Calculated properties

Q: What does r²SCAN on r²SCAN+rVV10 geometries give for a C atom (in C5HF6O2; bonded to O and 2 C; one of 2 alike) of reacted hexafluoroacetylacetone (enol) (split into C5HF6O2 (on Zr) and H (on O)) on hydroxylated (1̄11) surface of monoclinic ZrO₂ with 4.5 bridging OH groups per nm² (adsorption density 0.75 nm⁻²) (remark: other products may be lower)?
A: The Bader effective charge of carbon in the ground state is 0.94 e and the highest minus lowest initial-state C 1s core-level shift (CLS) among like atoms is 0.07 eV.

Task: estimate the ωB97X-D3(BJ) result for the transition state of the gas-phase ligand exchange TiBr4 + SiH3N(CH3)2 → Ti(N(CH3)2)Br3 + SiH3Br (singlet path).
Answer: length of the breaking Ti–Br bond 2.61 angstrom, Mayer bond order (MBO) of the Ti–Br bond being broken 0.60, length of the breaking Si–N bond 2.04 angstrom, Mayer bond order (MBO) of the Si–N bond being broken 0.56, incipient Ti–N bond distance 2.03 angstrom and Mayer bond order of the incipient Ti···N bond 0.73

Q: What does rev-vdW-DF2 give for aniline adsorbed on bare θ-TaN(0001), ending in Ta (intact molecule, surface coverage 1.12 nm^-2) (remark: the same calculation in r2SCAN+rVV10 missed its lab check; the surface is metastable, as it has a lower form)?
A: The Ead (negative values indicate attraction to the surface) is -4.00 eV.

Task: estimate the r²SCAN ΔSCF on r²SCAN+rVV10 geometries result for a C atom (bonded to H and 2 C, and to Ti of the surface; C-C 1.36 to 1.48 Å, C-surface Ti 2.74 Å; one of 2 alike) of intact adsorbed pyridine on bare TiN(100) (coverage 0.86 per nm²) (remark: not checked against measurements).
Answer: core-level C 1s binding-energy shift (relative to C bonded to H and 2 C in gaseous pyridine, 1.39 and 1.39 Å from its heavy neighbours, after adding the adsorbate-free surface's work function) -3.53 eV, initial-state part of the C 1s shift (relative to C bonded to H and 2 C in gaseous pyridine, 1.39 and 1.39 Å from its heavy neighbours, after adding the adsorbate-free surface's work function) -0.79 eV and final-state (screening) part of the C 1s shift (relative to C bonded to H and 2 C in gaseous pyridine, 1.39 and 1.39 Å from its heavy neighbours, after adding the adsorbate-free surface's work function) -2.74 eV

Task: estimate the DFT (PBEsol) result for anatase TiO2 with 2 Ga for Ti and 1 O vacancy in 24 formula units (lowest arrangement found, stress-free) (remark: the same calculation in r2SCAN+rVV10 missed its lab check; these methods wrongly put other TiO2 phases below rutile).
Answer: energy difference ΔE relative to the rutile structure -53.5 meV per formula unit

Task: estimate the ωB97M-V/C-PCM//B3LYP-D4 result for the aqueous oxidation of the Ge-H bond of GeH(GeH3)2-H (a cluster model of germanium) by peracetic acid with HF (3 further explicit waters, etchant at 1 mol/L, its parts already together, one-step oxidation) (remark: this method missed its lab check; the change with temperature is unreliable; B3LYP-D4 and ωB97M-V disagree, so the saddle may be misplaced; probably too high, as this functional overestimates saddles with a long O-O bond; ωB97M-V's barriers for Ge and SiGe are far above those from measured etch rates).
Answer: log10 of the per-bond transition state theory rate in s⁻¹ at 80 °C with 1 M preformed etchant complex -10.1

Task: estimate the LAK on r²SCAN geometries result for a Zn atom (bonded to 4 O; 3.79 Å from the defect) at interstitial H (charge -1; as a hydroxyl; nearest metals Ga at 2.6 Å, Zn at 2.6 Å, Ga at 2.7 Å, Zn at 2.7 Å and In at 3.0 Å) in amorphous InGaZnO4 (cooled at 270 K/ps) (remark: such values missed their lab check; a learned potential made the glass; it may ionize in a larger cell; metals trap two of the electrons, and in HSE06 such forms are almost never as stable as charge +1; includes a lasting rearrangement of the glass).
Answer: ⁶⁷Zn quadrupolar coupling constant C_Q 30.4 MHz

Task: estimate the scalar-relativistic ωB97M-V result for the isolated neutral C–F diatomic system (CM-frame energies, classical scattering off the repulsive wall of the lowest electronic state found) (remark: not checked against measurements).
Answer: elastic momentum-transfer cross section Qm at 100 eV 1.17 Å², elastic momentum-transfer cross section Qm at 300 eV 0.660 Å², elastic momentum-transfer cross section Qm at 1000 eV 0.258 Å² and elastic momentum-transfer cross section Qm at 3000 eV 0.0853 Å²

Task: estimate the harmonic transition-state theory on rev-vdW-DF2 result for the reaction Co(Me-amd)2* → Co(Me-amd)* + Me-amd* on Al/Co-terminated CoAl(110) (Me-amd: N,N'-dimethylacetamidinate) (remark: this method missed its lab check on barriers; DFT didn't follow the whole path).
Answer: decadic logarithm of the forward rate coefficient in s⁻¹ at 200 °C 8.3, decadic logarithm of the forward rate coefficient in s⁻¹ at 300 °C 9.1, decadic logarithm of the forward rate coefficient in s⁻¹ at 400 °C 9.6, log₁₀(k_−1/s⁻¹), reverse step, per site with θ = 1 for each reacting adsorbate, T = 300 °C 7.1 and log10 of the probability of reaction per surface impingement from the gas at 300 °C 0.0

Task: estimate the ωB97M-V//ωB97X-D3(BJ) result for the gas-phase insertion reaction of SiH₂ with SiH₃N(CH₃)₂ giving CH₃N(CH₃)SiH₂SiH₃.
Answer: enthalpy of reaction at 298 K -214.6 kJ/mol, reaction free energy ΔG at 100 °C and 1 bar -159.2 kJ/mol, reaction free energy ΔG at 200 °C and 1 bar -143.9 kJ/mol, reaction free energy ΔG at 300 °C and 1 bar -128.7 kJ/mol and reaction free energy ΔG at 400 °C and 1 bar -113.6 kJ/mol

Task: estimate the r2SCAN meta-GGA result for an O vacancy with added Cl near the interface of amorphous SiO2 on amorphous InGaZnO4 (model 2) (6.6 Å into the amorphous InGaZnO4 from interface 1) (remark: one site in one model; a nearby site is lower; a lower state of another sort isn't counted; a lower structure may be missing; not checked against measurements).
Answer: passivation reaction energy referenced to Cl₂ molecules, with the Fermi level at mid-gap of amorphous InGaZnO₄ (negative = exothermic) -2.10 eV and passivation reaction energy with HCl as source and 1/2 H₂ as by-product, EF at mid-gap of amorphous InGaZnO₄ (negative if exothermic) -1.13 eV

Task: estimate the rev-vdW-DF2 result for the reaction RhO(CH2CHCHCH2)* → Rh(CH2CHCHCH2)* + O* on Rh(211).
Answer: Rh–O distance in the transition state, breaking bond 2.41 angstrom, modulus of the imaginary harmonic frequency of the transition structure on a rigid slab 147 cm-1, q_Bader(ads) at the TS -0.66 e and ΔZPE‡ (forward) -0.01 eV

Q: What does r²SCAN+rVV10 on rescaled PBEsol geometries give for cleavage through a sheet of interstitial H in the (0001) plane of Co (P63/mmc) (9.56 H per nm² or 1 per 2 primitive cells of the plane, neutral cell, cut between atomic planes 1.98 Å apart) (remark: not checked against measurements)?
A: The energy per unit cross-sectional area to cleave into two relaxed surfaces is 4.11 J m⁻².

Q: What does RPA+rSE@PBEsol//r²SCAN+rVV10 give for AlMe3 adsorbed on bare Ge(100), with buckled dimers (p(2×2)) (intact molecule, surface coverage 0.78 nm^-2) (remark: not checked against measurements; counts from the monomer, though the vapour can be largely dimers; at best metastable, as a reacted form is lower in r2SCAN+rVV10)?
A: The Ead (negative values indicate attraction to the surface) is -0.66 eV.

Task: estimate the r²SCAN+rVV10 with HSE06 band edges result for Pt_Cd in zinc-blende CdTe (F4̄3m) (μ_Pt = 0 eV and μ_Cd = 0 eV, referenced to the elements) (remark: not checked against measurements).
Answer: formation energy E_f of the defect with charge +1 for a Fermi level at the top of the valence band 1.98 eV, formation energy E_f of the defect with charge 0 for a Fermi level at the top of the valence band 2.30 eV, formation energy E_f of the defect with charge -1 for a Fermi level at the top of the valence band 3.36 eV, formation energy E_f of the defect with charge -2 for a Fermi level at the top of the valence band 4.98 eV and defect formation energy E^f for a mid-gap Fermi level 2.30 eV

Task: estimate the r²SCAN + Landauer transport result for interstitial C at the Σ3 (111)[1-10] symmetric tilt grain boundary in CsCl-type NiAl (1.76 solute atoms per nm²) (remark: this method missed its lab check on pure metals' clean boundaries; may not be converged).
Answer: excess specific resistance relative to the clean boundary 0.253 fΩ m², resistance-area product 0.953 fΩ m², mean probability of electron backscattering at the interface 50.7 % and area-normalized Landauer conductance 0.5324 ×10¹⁵ S/m²